In2 Mg1 P2 (No. 194), Sn_P defect, 1 out of 16; SG4; electronic DOS in a window of about ±0.4 eV centered on the Fermi energy: 0.146 states/eV per atom